{"formula": "trigonal MgZnSe2", "sg": "P3m1, No. 156", "case": "under uniaxial strain of -3% in the [0001] direction", "xc": "MACE-MPA-0 (machine-learned potential)", "energy relative to the unstrained cell [meV/atom]": 4.932, "uniaxial stress, positive in tension [GPa]": -1.981}